Simulation summary

trigonal Ir$_{2}$Si$_{3}$ (space group #164) by SevenNet-l3i5 (machine-learned potential) → lowest zone-center optical phonon frequency (negative if imaginary) 57.11 cm^-1
C15 MgZn$_{2}$ by DFT (PBEsol) (remark: doubtful) → lowest zone-center optical phonon frequency (negative if imaginary) 73.57 cm^-1
monoclinic ordered CoGe$_{0.5}$Si$_{0.5}$ (space group #4), uniaxially strained by +2.4% along [001] by r2SCAN meta-GGA → lowest zone-center optical phonon frequency (negative if imaginary) 114.7 cm^-1
monoclinic LiCoF$_{4}$ (space group #14), uniaxially strained by -3% along [100] by MACE-MPA-0 (machine-learned potential) (remark: not the ground state) → lowest zone-center optical phonon frequency (negative if imaginary) 75.85 cm^-1
SnSi4C5 (space group Imm2), +1% biaxial strain in the (001) plane by DFT (PBEsol) → lowest zone-center optical phonon frequency (negative if imaginary) 153.5 cm^-1
orthorhombic ScZr$_{2}$V (space group #25) by PET-OMat-S (machine-learned potential) → lowest zone-center optical phonon frequency (negative if imaginary) 72.97 cm^-1
B1 TaC, -3% equibiaxial strain in (001) by DFT (PBE) → lowest zone-center optical phonon frequency (negative if imaginary) 494.1 cm^-1
rutile SnO$_{2}$ (space group #136), +1% equibiaxial strain in (001) by PET-MAD-S 1.6 (machine-learned potential) → lowest zone-center optical phonon frequency (negative if imaginary) 112.1 cm^-1